{"compound": "NbNi12Sn3", "space_group": "P4/mmm", "method": "DFT-r2SCAN", "mean Bader charge (Nb) [e]": 1.29, "mean Bader charge (Ni) [e]": -0.25, "mean Bader charge (Sn) [e]": 0.55}
{"compound": "Ag1 As2 O6", "space_group": "C2/c", "method": "DFT-r2SCAN", "mean Bader charge (Ag) [e]": 1.16, "mean Bader charge (As) [e]": 2.83, "mean Bader charge (O) [e]": -1.14}
{"compound": "Ba3 Ca1 Cu1 O17 Si6", "space_group": "Ama2", "method": "r2SCAN+U", "mean Bader charge (Ba) [e]": 1.68, "mean Bader charge (Ca) [e]": 1.63, "mean Bader charge (Cu) [e]": 1.24, "mean Bader charge (Si) [e]": 3.32, "mean Bader charge (O) [e]": -1.64}
{"compound": "In4 Pd1 Y1", "space_group": "Cmcm", "method": "DFT-r2SCAN", "mean Bader charge (Y) [e]": 1.62, "mean Bader charge (Pd) [e]": -1.10, "mean Bader charge (In) [e]": -0.13}
{"compound": "NiRh2Te2", "space_group": "Ibam", "method": "DFT-r2SCAN", "mean Bader charge (Ni) [e]": 0.00, "mean Bader charge (Rh) [e]": -0.20, "mean Bader charge (Te) [e]": 0.20}
{"compound": "Sc6 Se2 Si1 Te3", "space_group": "C2/m", "method": "DFT-r2SCAN", "mean Bader charge (Sc) [e]": 1.56, "mean Bader charge (Si) [e]": -2.25, "mean Bader charge (Te) [e]": -1.35, "mean Bader charge (Se) [e]": -1.54}
{"compound": "Sr2FeNbO6", "space_group": "P4/mmm", "method": "r2SCAN+U", "mean Bader charge (Sr) [e]": 1.64, "mean Bader charge (Fe) [e]": 1.93, "mean Bader charge (Nb) [e]": 2.84, "mean Bader charge (O) [e]": -1.34}
{"compound": "Ca3 Ge4 Mg4", "space_group": "Immm", "method": "DFT-r2SCAN", "mean Bader charge (Ca) [e]": 1.36, "mean Bader charge (Mg) [e]": 1.49, "mean Bader charge (Ge) [e]": -2.51}
{"compound": "Au3 Mg2 Pd2", "space_group": "C2/m", "method": "DFT-r2SCAN", "mean Bader charge (Mg) [e]": 1.63, "mean Bader charge (Pd) [e]": -0.50, "mean Bader charge (Au) [e]": -0.75}
{"compound": "Au1 Ba2 Rh1 Zn6", "space_group": "Fm3̄m", "method": "DFT-r2SCAN", "mean Bader charge (Ba) [e]": 1.25, "mean Bader charge (Rh) [e]": -1.09, "mean Bader charge (Au) [e]": -1.32, "mean Bader charge (Zn) [e]": -0.01}
{"compound": "Na2(NH3)3BC3N3", "space_group": "Cmc21", "method": "r2SCAN+rVV10", "mean Bader charge (Na) [e]": 0.88, "mean Bader charge (B) [e]": 1.71, "mean Bader charge (C) [e]": 0.34, "mean Bader charge (N) [e]": -1.33, "mean Bader charge (H) [e]": 0.39}
{"compound": "η-Ti₄Fe₂O", "method": "DFT-r2SCAN", "mean Bader charge (Ti) [e]": 1.17, "mean Bader charge (Fe) [e]": -1.61, "mean Bader charge (O) [e]": -1.47}
{"compound": "Cu1 La1 Se2 Sr1 Te1", "space_group": "Cmcm", "method": "r2SCAN+rVV10", "mean Bader charge (Sr) [e]": 1.52, "mean Bader charge (La) [e]": 1.79, "mean Bader charge (Cu) [e]": 0.20, "mean Bader charge (Te) [e]": -1.08, "mean Bader charge (Se) [e]": -1.21}
{"compound": "Ge1 N1 O2", "space_group": "Pm", "method": "r2SCAN+rVV10", "mean Bader charge (Ge) [e]": 2.51, "mean Bader charge (O) [e]": -1.25, "mean Bader charge (N) [e]": 0.00}
{"compound": "Al9 Sc2 Zn1", "space_group": "P4/mmm", "method": "DFT-r2SCAN", "mean Bader charge (Sc) [e]": 1.27, "mean Bader charge (Zn) [e]": -0.49, "mean Bader charge (Al) [e]": -0.23}
{"compound": "Li4Y3VO8", "space_group": "C2", "method": "r2SCAN+U", "mean Bader charge (Li) [e]": 0.90, "mean Bader charge (Y) [e]": 2.16, "mean Bader charge (V) [e]": 1.94, "mean Bader charge (O) [e]": -1.50}
{"compound": "Bi3 In1", "space_group": "C222", "method": "r2SCAN+rVV10", "mean Bader charge (In) [e]": 0.19, "mean Bader charge (Bi) [e]": -0.06}
{"compound": "Ga1 In1 O1 Y4", "space_group": "Cmcm", "method": "DFT-r2SCAN", "mean Bader charge (Y) [e]": 1.56, "mean Bader charge (In) [e]": -2.34, "mean Bader charge (Ga) [e]": -2.34, "mean Bader charge (O) [e]": -1.55}
{"compound": "As3 Na1 O12 Sn2", "space_group": "R3̄c", "method": "DFT-r2SCAN", "mean Bader charge (Na) [e]": 0.91, "mean Bader charge (Sn) [e]": 2.75, "mean Bader charge (As) [e]": 2.93, "mean Bader charge (O) [e]": -1.27}
{"compound": "Cl6 Cu9 O14 Se4", "space_group": "P1", "method": "r2SCAN+U", "mean Bader charge (Cu) [e]": 1.21, "mean Bader charge (Se) [e]": 2.11, "mean Bader charge (Cl) [e]": -0.61, "mean Bader charge (O) [e]": -1.12}
{"compound": "MgNiCuIn", "space_group": "F-43m", "method": "DFT-r2SCAN", "mean Bader charge (Mg) [e]": 1.59, "mean Bader charge (Ni) [e]": -0.86, "mean Bader charge (Cu) [e]": -0.63, "mean Bader charge (In) [e]": -0.09}
{"compound": "CrRuIr2", "space_group": "Pmm2", "method": "DFT-r2SCAN", "mean Bader charge (Cr) [e]": 0.99, "mean Bader charge (Ru) [e]": 0.15, "mean Bader charge (Ir) [e]": -0.57}
{"compound": "C12H16AgBF4N4O2", "space_group": "P-4", "method": "r2SCAN+rVV10", "mean Bader charge (Ag) [e]": 0.75, "mean Bader charge (B) [e]": 2.52, "mean Bader charge (C) [e]": 0.55, "mean Bader charge (O) [e]": -1.13, "mean Bader charge (N) [e]": -1.36, "mean Bader charge (H) [e]": 0.09}
{"compound": "Cu1 Ti5 Zn2", "space_group": "I4/mmm", "method": "DFT-r2SCAN", "mean Bader charge (Ti) [e]": 0.75, "mean Bader charge (Cu) [e]": -1.75, "mean Bader charge (Zn) [e]": -0.99}
{"compound": "Ag3 Ni2 O6 Rh1", "space_group": "C2/m", "method": "r2SCAN+U", "mean Bader charge (Ag) [e]": 0.55, "mean Bader charge (Ni) [e]": 1.38, "mean Bader charge (Rh) [e]": 1.63, "mean Bader charge (O) [e]": -1.01}
{"compound": "Fe1 Ge1 Nb1", "space_group": "P4/nmm", "method": "DFT-r2SCAN", "mean Bader charge (Nb) [e]": 0.93, "mean Bader charge (Fe) [e]": 0.16, "mean Bader charge (Ge) [e]": -1.09}
{"compound": "C₁₇H₁₃N₃O₆", "space_group": "P1̄", "method": "r2SCAN+rVV10", "mean Bader charge (C) [e]": 0.04, "mean Bader charge (H) [e]": 0.08, "mean Bader charge (O) [e]": -0.48, "mean Bader charge (N) [e]": 0.39}
{"compound": "Au1 Ba2 Bi2", "space_group": "C2/m", "method": "r2SCAN+rVV10", "mean Bader charge (Ba) [e]": 1.28, "mean Bader charge (Au) [e]": -0.84, "mean Bader charge (Bi) [e]": -0.86}
{"compound": "Hf8Rh3Ag", "space_group": "P4/mmm", "method": "DFT-r2SCAN", "mean Bader charge (Hf) [e]": 0.82, "mean Bader charge (Rh) [e]": -1.64, "mean Bader charge (Ag) [e]": -1.15}
{"compound": "LiMgPd2In2", "space_group": "P-3m1", "method": "DFT-r2SCAN", "mean Bader charge (Li) [e]": 0.85, "mean Bader charge (Mg) [e]": 1.56, "mean Bader charge (Pd) [e]": -1.25, "mean Bader charge (In) [e]": 0.05}
{"compound": "Al3 C6 Zr4", "space_group": "P6₃/mmc", "method": "DFT-r2SCAN", "mean Bader charge (Zr) [e]": 1.98, "mean Bader charge (Al) [e]": 2.37, "mean Bader charge (C) [e]": -2.51}
{"compound": "Mo2C", "space_group": "R-3m", "method": "DFT-r2SCAN", "mean Bader charge (Mo) [e]": 0.73, "mean Bader charge (C) [e]": -1.46}